Computed values

freestanding HfO₂ membrane with (1̄11) faces and 5 cation layers, derived from the monoclinic P21/c polymorph, biaxial strain ε = -1.5%, bare surfaces / one-shot HSE06 on r²SCAN+rVV10 orbitals and geometries (remark: not checked against measurements; the k-mesh can miss a band edge) / ionisation energy (mean of both faces) 7.69 eV / electron affinity (mean of both faces) 2.27 eV / theoretical band gap (counting any surface states) 5.42 eV
HfO₂ on InP(001) with In termination, model's 32 In atoms bonded to four P in the InP in a stack / PBEsol on HSE06 geometries (remark: atoms' shifts narrowly missed their lab check; one small model of the interface) / mean initial-state In 3d binding-energy shift (relative to the mean line inside the InP) 0.00 eV / lowest initial-state In 3d binding-energy shift (relative to the mean line inside the InP) -0.11 eV / highest initial-state In 3d binding-energy shift (relative to the mean line inside the InP) 0.15 eV
InGaZnO₄ (P2/m), F-on-O substitution neighboring F at an interstitial site, Ga and Zn ordered in rows, charge +2, spin 1, on the O site with 2 Ga and 2 Zn at a mean 1.99 Å, about C1 symmetry, nucleus: F with 1 Ga at 1.89 Å and 2 Zn at 2.00 to 2.03 Å, part of the defect, 4.51 Å from the atom with the most spin / DD-PBE0 on HSE06 geometries (remark: the defect's images may have set the spin's place) / isotropic ¹⁹F hyperfine coupling a 13.3 MHz / axial ¹⁹F hyperfine coupling b (A∥ = a + 2b) 17.2 MHz / net spin on the atom (in its Voronoi cell) 0.018 electrons
TiAlN₂ (I4₁/amd), one O atom captured by the N monovacancy / RPBE on rescaled r²SCAN geometries (remark: not checked against measurements) / log10 of the vacancies per host atom needed to trap half of the O (100 °C) -76.8 / log10 of the vacancies per host atom needed to trap half of the O (400 °C) -42.7 / log10 of the vacancies per host atom needed to trap half of the O (800 °C) -26.8
gaseous InMe3(SMe2), name: (dimethyl sulfide)trimethylindium / ωB97M-V//ωB97X-D3(BJ) (remark: not checked against measurements; the ion is at best metastable; a dipole-bound anion wouldn't show in this basis) / adiabatic electron affinity (the anion is in loosely held pieces) -0.09 eV
aqueous conversion of [Zn(C3H2O4)2(H2O)]²⁻ (trigonal bipyramidal, singlet, ligand bound by 4 carboxyl O) to [Zn(C3H2O4)2]²⁻ (tetrahedral, singlet, ligand bound by 4 carboxyl O), balanced by liquid water; ligand, in any protonation state: malonate / PBE0-D3(BJ)/SMD//B3LYP-D4 with no outer waters (remark: not checked against measurements) / standard Gibbs energy change at 25 °C -6.7 kJ/mol
O₂* on Rh(111) at an acac precoverage of 1.9 nm⁻², 1.57 nm² cell, acac: acetylacetonate / rev-vdW-DF2 / shortest bond from adsorbate O to surface Rh 1.97 Å / O-O bond length within the adsorbate 1.44 Å
clean Ru(0001) versus hydroxylated monoclinic ZrO₂(1̄11) with bridging OH at 4.5 per nm², initial uptake of tricarbonyl(1,3-cyclohexadiene)ruthenium with no inhibitor, under 10 Pa of precursor / transition-state theory on r²SCAN+rVV10 (no better than guessing on published processes) (remark: this method missed its lab check on sticking probabilities; first steps on ideal surfaces, not a film's selectivity; the limits are for a further step that takes 1 s or no time; this approach missed its lab check on selectivity; uptake on Ru(0001) may be too high) / lower limit of log10 of the uptake rate on Ru(0001) over that on ZrO2 (150 °C) 7.5 / lower limit of log10 of the uptake rate on Ru(0001) over that on ZrO2 (250 °C) 7.5 / lower limit of log10 of the uptake rate on Ru(0001) over that on ZrO2 (350 °C) 7.4 / upper limit of log10 of the uptake rate on Ru(0001) over that on ZrO2 (150 °C) 11.8 / upper limit of log10 of the uptake rate on Ru(0001) over that on ZrO2 (250 °C) 10.6 / upper limit of log10 of the uptake rate on Ru(0001) over that on ZrO2 (350 °C) 9.8
clean NiAl(110) surface, O atom (in C2H3O; bonded to C, and to Al of the surface; accepting an H bond from O) of reacted acetic acid (split into C2H3O (on Al and Ni) and OH (on Al and Ni)), surface coverage 1.08 nm⁻² / r²SCAN ΔSCF on r²SCAN+rVV10 geometries (remark: not checked against measurements; other products may be lower) / core-level O 1s binding-energy shift (relative to O bonded to C in gaseous AcOH, after adding the adsorbate-free surface's work function) -1.94 eV / initial-state part of the O 1s shift (relative to O bonded to C in gaseous AcOH, after adding the adsorbate-free surface's work function) 1.83 eV / final-state (screening) part of the O 1s shift (relative to O bonded to C in gaseous AcOH, after adding the adsorbate-free surface's work function) -3.77 eV
SiC (P63mc), 4H polytype, in tension along [10-11], other stresses relaxed / RPBE / true tensile stress (at 1% tensile strain) 4.19 GPa / true tensile stress (at 2.5% tensile strain) 10.2 GPa / true tensile stress (at 5% tensile strain) 19.5 GPa / true tensile stress (at 7.5% tensile strain) 27.7 GPa / true tensile stress (at 10% tensile strain) 34.7 GPa / true tensile stress (at 12.5% tensile strain) 40.4 GPa
otherwise H-covered Si(001)-2×1 with rebonded SB steps, reaction GeCl4(g) → GeCl3* + Cl* (dissociative adsorption) at two neighbouring rebonded atoms at a step's foot (bare Si and bare Si), 4.73 nm² cell / transition-state theory on RPBE//r²SCAN+rVV10 (remark: r2SCAN+rVV10 missed its lab check on barriers; a lower path may exist) / log10 of the rate of crossing the barrier in s⁻¹ (from the gas at 1 Torr, per free site, 400 °C) -2.7 / log10 of the rate of crossing the barrier in s⁻¹ (from the gas at 1 Torr, per free site, 600 °C) -1.6 / log10 of the rate of crossing the barrier in s⁻¹ (from the gas at 1 Torr, per free site, 800 °C) -0.9 / log10 of the rate of crossing the barrier in s⁻¹ (from the gas at 1 Torr, per free site, 1000 °C) -0.4
amorphous indium gallium zinc oxide with an atomic ratio of In:Ga:Zn = 1:3:6, O atom (bonded to 2 Ga and 1 Zn; 3.16 Å from the defect) at an O vacancy (charge +2; the missing O was bonded to 1 In, 1 Ga and 1 Zn; nearest metals Ga at 2.3 Å, Zn at 2.4 Å, In at 2.5 Å, Ga at 2.7 Å and Zn at 3.2 Å) / r2SCAN (remark: such values missed their lab check; a learned potential made the glass) / quadrupole coupling C_Q of ¹⁷O 4.66 MHz / field-gradient asymmetry η 0.53